Simulation summary

| Compound | Symmetry | Functional | Result |
|---|---|---|---|
| weberite-type Sm$_3$TaO$_7$ | Cmcm, No. 63 | DFT (r2SCAN) | field gradient Vzz (Ta) 30.7 ×10²¹ V/m²; field gradient's asymmetry (Ta) 0.44; quadrupole coupling size (Ta) 2356 MHz; highest NQR line (Ta) 495 MHz |
| Ga4Cr2O9 | P-3c1 | r2SCAN+U | field gradient Vzz (Cr) 0.36 ×10²¹ V/m²; field gradient's asymmetry (Cr) 0.02; quadrupole coupling size (Cr) 1.30 MHz; highest NQR line (Cr) 0.650 MHz |
| CsRbAgP | Ama2, No. 40 | r2SCAN+rVV10 | field gradient Vzz (Cs) -6.43 ×10²¹ V/m²; field gradient's asymmetry (Cs) 0.06; quadrupole coupling size (Cs) 0.533 MHz; highest NQR line (Cs) 0.114 MHz; field gradient Vzz (Rb) -3.82 ×10²¹ V/m²; field gradient's asymmetry (Rb) 0.20 |
| Y6BiP2Te3 | C2/m | r2SCAN+rVV10 | field gradient Vzz (Bi) 7.36 ×10²¹ V/m²; field gradient's asymmetry (Bi) 0.70; quadrupole coupling size (Bi) 75.1 MHz; highest NQR line (Bi) 12.0 MHz; field gradient Vzz (P) -0.79 ×10²¹ V/m²; field gradient's asymmetry (P) 0.19 |
| SnGe$_2$TeSe$_2$ | Cmc2$_1$, No. 36 | r2SCAN+rVV10 | field gradient Vzz (Te) -2.75 ×10²¹ V/m²; field gradient's asymmetry (Te) 0.77; field gradient Vzz (Se) 7.26 ×10²¹ V/m²; field gradient's asymmetry (Se) 0.35 |
| Y$_3$Ni$_4$Zn$_4$ | Immm, No. 71 | DFT (r2SCAN) | field gradient Vzz (Zn) -3.33 ×10²¹ V/m²; field gradient's asymmetry (Zn) 0.17; quadrupole coupling size (Zn) 9.83 MHz; highest NQR line (Zn) 2.93 MHz |
| HfTi$_4$Zn | P4/mmm, No. 123 | DFT (r2SCAN) | field gradient Vzz (Hf) -9.52 ×10²¹ V/m²; field gradient's asymmetry (Hf) 0.00; quadrupole coupling size (Hf) 776 MHz; highest NQR line (Hf) 166 MHz; field gradient Vzz (Zn) -1.73 ×10²¹ V/m²; field gradient's asymmetry (Zn) 0.00 |
| Ni$_7$Zn$_2$Ga$_3$ | Fmmm, No. 69 | DFT (r2SCAN) | field gradient Vzz (Zn) -1.94 ×10²¹ V/m²; field gradient's asymmetry (Zn) 0.07; quadrupole coupling size (Zn) 5.73 MHz; highest NQR line (Zn) 1.72 MHz |
| CuMg$_{30}$FeO$_{32}$ | P4/mmm, No. 123 | r2SCAN+U | field gradient Vzz (Cu) -23.3 ×10²¹ V/m²; field gradient's asymmetry (Cu) 0.00; quadrupole coupling size (Cu) 124 MHz; highest NQR line (Cu) 62.1 MHz; field gradient Vzz (Fe) 12.9 ×10²¹ V/m²; field gradient's asymmetry (Fe) 0.00 |
| LaMgGeF | P4/nmm, No. 129 | DFT (r2SCAN) | field gradient Vzz (La) 7.70 ×10²¹ V/m²; field gradient's asymmetry (La) 0.00; quadrupole coupling size (La) 38.4 MHz; highest NQR line (La) 8.22 MHz; field gradient Vzz (Mg) -0.23 ×10²¹ V/m²; field gradient's asymmetry (Mg) 0.00 |
| MnCu$_3$Au$_4$ | Pmma, No. 51 | DFT (r2SCAN) | field gradient Vzz (Mn) -1.24 ×10²¹ V/m²; field gradient's asymmetry (Mn) 0.14; quadrupole coupling size (Mn) 9.86 MHz; highest NQR line (Mn) 2.95 MHz |
| SrLa$_2$Bi$_9$ | P4/mmm, No. 123 | r2SCAN+rVV10 | field gradient Vzz (Sr) 0.96 ×10²¹ V/m²; field gradient's asymmetry (Sr) 0.00; quadrupole coupling size (Sr) 7.11 MHz; highest NQR line (Sr) 1.19 MHz |